Computed values

r2SCAN+rVV10 run on RuBa₂H₆ (space group Fm3̄m, No. 225), (331) surface plane finished: surface energy = 0.7 J/m²
DFT (r2SCAN) run on BaBr₂O₃ (space group Cmc2₁, No. 36) finished: computed band gap = 4.0 eV
r2SCAN+rVV10 run on MgCaCs₂Cl₆ (space group Fm3̄m, No. 225) finished: volume = 28 Å³ per atom
VASP (PBEsol, Makov-Payne) run on three-coordinate oxygen vacancy neighboring tin in the polar HfO₂ polymorph at a relative chemical potential Δμ(O) of −2 eV finished: depth of the first electron = 2.67 eV, optical depth of the first electron = 3.86 eV, binding energy = 0.162 eV
Our DFT code (PBEsol) run on Si: silicon with 1 B and 1 H added, and 3 Si removed, structure e08c71 finished: energy from the start = -1.70 eV
the study of a defect (r2SCAN, against HSE06's band edges) run on alpha-Cu₂BaS₂, H at an interstitial site finished: defect's formation energy in mid-gap, under the growth that favours it = 2.09 eV
DFT (r2SCAN) run on Cu₂LaP₂ (space group I4/mmm, No. 139) finished: density = 6.39 g/cm³, energy above competing phases = -6 meV/atom, cohesive energy = 4.54 eV/atom, states at Fermi level = 0.30 per eV per atom
ΔSCF r2SCAN with Berry-phase dipoles run on OV⁰ in 3C-SiC at (+1.5, +1.5, 0)% strain finished: Stark dipole along z = -0.672 D